DFT results

CaF6NaRb2 (Fm-3m) by DFT-r2SCAN => average volume per atom 17.3 Å^3/atom
Cd3Pb2S3Te2 (R3m) by DFT-PBEsol => average volume per atom 31.6 Å^3/atom
CoRuSi3V (R3m), at a pressure of 3 GPa by DFT-PBEsol => average volume per atom 13.6 Å^3/atom
nickel trialuminide (Cmcm) by DFT-r2SCAN => average volume per atom 14.4 Å^3/atom
Al7CuLa2 (P4mm) by DFT-PBEsol => average volume per atom 19.9 Å^3/atom
Ba6HfO8 (Fm-3m) by AM05 => average volume per atom 20.3 Å^3/atom
CuInMgS3 (Cm) by DFT (LDA) => average volume per atom 21.0 Å^3/atom
At6F3La2Y (Cm) by BEEF-vdW => average volume per atom 35.0 Å^3/atom
Pt7Ni2 (P-31m), at 7.5 GPa by HSEsol => average volume per atom 13.9 Å^3/atom
Fe3GaIr4 (P4/mmm) by DFT-HSE06 => average volume per atom 13.7 Å^3/atom
Cd2Te7Zn5 (R3m) by DFT-PBEsol => average volume per atom 29.6 Å^3/atom
Au2Pb2BiSb (P-4m2) by DFT-HSE06 => average volume per atom 27.9 Å^3/atom
GaIn2N3 (P-3m1), at a pressure of 20 GPa by PET-MAD-S 1.6 (machine-learned potential) => average volume per atom 10.6 Å^3/atom
BaCaGe4Ni2Ru2 (C222) by DFT-HSE06 => average volume per atom 18.6 Å^3/atom
As4GaIn4P (Imm2) by DFT-PBEsol => average volume per atom 26.5 Å^3/atom
V3W5 (P4/mmm) by MACE-MPA-0 (machine-learned potential) => average volume per atom 15.1 Å^3/atom